DFT results

Within r²SCAN, Mo2As2O in R-3m (-1.5% uniaxial strain along [0001]) is found to have a volume of 19.7 Å³ per atom. Within PBE+U, La$_{3}$Cr$_{5}$SnO$_{14}$ in P321 is found to have a volume of 13.8 Å³ per atom. AuSbTe$_{2}$ in P3m1 was studied in PBE, where its volume equals 37.1 Å³ per atom. aluminium phosphide in R$\bar{3}$m was studied in PET-OMat-S+D3(BJ) (machine-learned potential), where its volume equals 20.8 Å³ per atom. perovskite RbMnF3 in Pm-3m was studied in PBEsol (remark: not the ground state), where its volume equals 15.2 Å³ per atom. Mo$_{5}$Ni in Cmmm (P = 7.5 GPa) was studied in EAM (force field), where its volume equals 14.7 Å³ per atom. Sr$_{3}$ZrHf$_{2}$O$_{9}$ in P4/mmm ((110) biaxial strain, ε = -0.75%) was studied in r²SCAN, where its volume equals 13.9 Å³ per atom. ordered InP$_{0.5}$As$_{0.5}$ in P3m1 was studied in GFN1-xTB (tight binding), where its volume equals 27.3 Å³ per atom.